{"formula": "AlBP2", "sg": "Pmn21", "case": "+1.6% uniaxial strain along [001]", "xc": "evGW0@r2SCAN", "calculated smallest direct gap [eV]": 1.599}
{"formula": "CoNi3Rh2Zn6", "sg": "Immm", "xc": "MACE-MPA-0 (machine-learned potential)", "arithmetic mean of the Voigt and Reuss shear moduli [GPa]": 50.38, "Young's modulus (Voigt–Reuss–Hill average) [GPa]": 136.2, "frequency of the highest optical mode at Γ in the computed cell [cm^-1]": 239.9, "excess enthalpy over a mechanical mixture of Fm-3m RhNiZn2 and Fm-3m CoNiZn2 [meV per atom]": 2.652, "isotropic Poisson ratio (VRH)": 0.352, "longitudinal sound velocity v_l (polycrystalline) [km s⁻¹]": 4.939}
{"formula": "ordered SnPbS0.5Se1.5", "sg": "R3m", "xc": "revTPSS", "V/N [Å3/atom]": 27.2}
{"formula": "NaLi5H4At2", "sg": "C222", "xc": "r2SCAN", "harmonic average of the effective mass of holes over crystal directions [m_e]": 0.800, "frequency of the highest optical mode at Γ in the computed cell [cm^-1]": 878.8, "excess enthalpy over a mechanical mixture of I4/mmm Na3H2At and I4/mmm Li3H2At [meV per atom]": 4.788}